[PBE+D3(BJ)] WSSe in Pm, #6, -2.4% biaxial strain in the (001) plane (remark: doubtful): ⟨ε∞⟩ = 12.43, directionally averaged long-wavelength refractive index = 3.525
[PBEsol] wurtzite aluminium antimonide in P6_3mc, #186, +1.5% biaxial strain in the (0001) plane, other dimensions held (remark: doubtful): ⟨ε∞⟩ = 12.02, directionally averaged long-wavelength refractive index = 3.467 [measured: unstrained AlSb (F-43m): electronic permittivity 10.24 (300 K), refractive index 3.4 (approximate)]